Computed values

Crystal	Space group	Case	observed	Method	Remark	Result
GaCuLa	#194	-	-	DFT (PBEsol)	-	D_calc 7.089 g/cm³; average nearest-neighbor distance 2.754 Å; a 4.408 Å; length of lattice vector c 7.577 Å; mean distance between the copper site and the 3 closest atoms 2.545 Å
PbN3Br	P21/m	-	-	r2SCAN meta-GGA	-	D_calc 5.962 g/cm³; average nearest-neighbor distance 1.869 Å; a 5.522 Å; lattice constant b 4.355 Å; length of lattice vector c 7.772 Å; lattice parameter β (conventional cell) 101.2 deg
HfWSSe2Te	#156	-	-	rev-vdW-DF2	-	D_calc 8.159 g/cm³; average nearest-neighbor distance 2.632 Å; a 3.497 Å; length of lattice vector c 26.13 Å; mean distance between the hafnium site and the 6 closest atoms 2.606 Å
C12H10As2Te2	#1	-	-	HSE06+D3	-	D_calc 2.488 g/cm³; average nearest-neighbor distance 1.306 Å; a 4.713 Å; lattice constant b 9.255 Å; length of lattice vector c 9.801 Å; average As-site bond length (first coordination sphere) 1.659 Å
AlCo3Pt	#44	-	-	DFT (PBEsol)	-	D_calc 11.07 g/cm³; average nearest-neighbor distance 2.437 Å; a 2.682 Å; lattice constant b 3.337 Å; length of lattice vector c 13.37 Å; mean distance between the cobalt site and the 12 closest atoms 2.542 Å
Ga5Ti4Sc	#123	-	-	DFT (PBEsol)	-	D_calc 6.229 g/cm³; average nearest-neighbor distance 2.777 Å; a 2.816 Å; length of lattice vector c 19.67 Å; mean distance between the gallium site and the 12 closest atoms 2.805 Å
Cu6AgGe	#187	-	-	r2SCAN meta-GGA	-	D_calc 9.207 g/cm³; average nearest-neighbor distance 2.576 Å; a 5.236 Å; length of lattice vector c 4.267 Å; mean distance between the silver site and the 12 closest atoms 2.631 Å
SnAgZr6	#200	-	-	r2SCAN meta-GGA	-	D_calc 7.370 g/cm³; average nearest-neighbor distance 2.843 Å; a 5.587 Å; mean distance between the silver site and the 12 closest atoms 3.114 Å
LaPb	Pm-3m	-	-	r2SCAN meta-GGA	-	D_calc 8.818 g/cm³; average nearest-neighbor distance 3.485 Å; a 4.024 Å; mean distance between the lead site and the 8 closest atoms 3.485 Å
Cu3Ge (copper germanide)	#221	at 9 GPa	-	DFT (PBEsol)	-	D_calc 9.393 g/cm³; average nearest-neighbor distance 2.543 Å; average Cu-site bond length (first coordination sphere) 2.599 Å
MnPt5	Amm2	-	-	DFT (PBEsol)	-	D_calc 19.28 g/cm³; average nearest-neighbor distance 2.732 Å; a 4.542 Å; lattice constant b 8.201 Å; length of lattice vector c 4.765 Å; mean distance between the platinum site and the 12 closest atoms 2.755 Å
Bi2Rb6SC4O16	#203	-	-	r2SCAN meta-GGA	-	D_calc 4.064 g/cm³; average nearest-neighbor distance 1.715 Å; a 16.06 Å; mean distance between the rubidium site and the 6 closest atoms 2.908 Å
Rh3Co8	#12	-	-	DFT (PBEsol)	-	D_calc 10.32 g/cm³; average nearest-neighbor distance 2.502 Å; a 8.028 Å; lattice constant b 3.554 Å; length of lattice vector c 9.114 Å; lattice parameter β (conventional cell) 105.1 deg
HfLa2MgO6	#148	-	-	HSE06 hybrid DFT	-	D_calc 7.391 g/cm³; average nearest-neighbor distance 2.121 Å; a 5.714 Å; length of lattice vector c 13.74 Å; mean distance between the hafnium site and the 6 closest atoms 2.058 Å
AuCs4H3	#25	-	-	HSE06 hybrid DFT	-	D_calc 3.946 g/cm³; average nearest-neighbor distance 3.254 Å
wurtzite magnesium sulfide	#186	-	MgS (cubic, Fm-3m): density = 2.68 g/cm³ (theoretical density)	DFT (PBEsol)	-	D_calc 2.077 g/cm³; average nearest-neighbor distance 2.445 Å; a 4.027 Å; length of lattice vector c 6.418 Å; mean distance between the magnesium site and the 4 closest atoms 2.447 Å
Rh5Pt	P-62m	-	-	r2SCAN meta-GGA	doubtful: two programs disagree under PBEsol	D_calc 13.99 g/cm³
Nb2Hf2CN	#156	-	-	r2SCAN meta-GGA	-	D_calc 10.66 g/cm³; average nearest-neighbor distance 2.216 Å; a 3.172 Å; length of lattice vector c 10.17 Å; mean distance between the hafnium site and the 3 closest atoms 2.250 Å
WNb2TiC4	#160	-	-	r2SCAN meta-GGA	-	D_calc 9.001 g/cm³; average nearest-neighbor distance 2.196 Å; a 3.119 Å; length of lattice vector c 30.59 Å; mean distance between the titanium site and the 6 closest atoms 2.187 Å
Pd5S5O3	#8	-	-	r2SCAN meta-GGA	-	D_calc 5.736 g/cm³; average nearest-neighbor distance 2.195 Å; a 11.36 Å; lattice constant b 6.616 Å; length of lattice vector c 5.716 Å; lattice parameter β (conventional cell) 93.43 deg
NbAuGa	P-6m2	-	-	DFT (PBEsol)	-	D_calc 12.16 g/cm³; average nearest-neighbor distance 2.661 Å; a 4.378 Å; length of lattice vector c 2.959 Å; mean distance between the niobium site and the 14 closest atoms 2.933 Å
IrMoTaSc	#216	-	-	r2SCAN meta-GGA	-	D_calc 12.95 g/cm³; average nearest-neighbor distance 2.777 Å; a 6.413 Å; mean distance between the scandium site and the 8 closest atoms 2.777 Å
HfNb5VN7	I4mm	-	-	r2SCAN meta-GGA	-	D_calc 8.783 g/cm³; average nearest-neighbor distance 2.158 Å; a 3.100 Å; length of lattice vector c 31.16 Å; mean distance between the vanadium site and the 6 closest atoms 2.168 Å
CrFeNd2O6	#123	-	-	DFT (PBEsol)	-	D_calc 7.564 g/cm³; average nearest-neighbor distance 2.040 Å; a 3.764 Å; length of lattice vector c 7.630 Å; mean distance between the chromium site and the 6 closest atoms 1.888 Å
hexagonal titanium diboride	-	-	density = 4520 kg/m³, or 4.52 g/cm³ (hexagonal), a = 3.025, c = 3.233 Å (AlB2 type)	r2SCAN meta-GGA	-	D_calc 4.519 g/cm³; average nearest-neighbor distance 1.956 Å; a 3.025 Å; length of lattice vector c 3.223 Å; mean distance between the titanium site and the 12 closest atoms 2.376 Å
Ni2AuIn4	R-3m	-	-	DFT (PBEsol)	-	D_calc 9.492 g/cm³; average nearest-neighbor distance 2.623 Å; a 4.174 Å; length of lattice vector c 26.91 Å; mean distance between the nickel site and the 8 closest atoms 2.642 Å
ZnPbMg2S4	#156	-	-	HSE06 hybrid DFT	-	D_calc 3.803 g/cm³; average nearest-neighbor distance 2.465 Å; a 4.014 Å; length of lattice vector c 14.06 Å; mean distance between the lead site and the 4 closest atoms 2.832 Å
Al2PAs	R-3m	-	-	r2SCAN meta-GGA	-	D_calc 2.961 g/cm³; average nearest-neighbor distance 2.390 Å; a 3.941 Å; length of lattice vector c 40.00 Å; mean distance between the aluminum site and the 4 closest atoms 2.474 Å
ZrNiSi3	P2/m	-	-	DFT (PBEsol)	-	D_calc 5.270 g/cm³; average nearest-neighbor distance 2.321 Å; a 3.872 Å; lattice constant b 3.774 Å; length of lattice vector c 10.29 Å; lattice parameter β (conventional cell) 100.8 deg
NiGdP2	#129	-	-	DFT (PBEsol)	-	D_calc 7.147 g/cm³; average nearest-neighbor distance 2.492 Å; a 3.691 Å; length of lattice vector c 9.477 Å; average P-site bond length (first coordination sphere) 2.577 Å
YLaRb2O4	#10	-	-	HSE06 hybrid DFT	-	D_calc 5.226 g/cm³; average nearest-neighbor distance 2.494 Å; a 6.249 Å; lattice constant b 3.603 Å; length of lattice vector c 6.855 Å; lattice parameter β (conventional cell) 107.7 deg
VTiZr4N6	#38	-	-	r2SCAN meta-GGA	-	D_calc 6.830 g/cm³; average nearest-neighbor distance 2.197 Å; a 5.394 Å; lattice constant b 3.087 Å; length of lattice vector c 16.00 Å; mean distance between the vanadium site and the 6 closest atoms 2.169 Å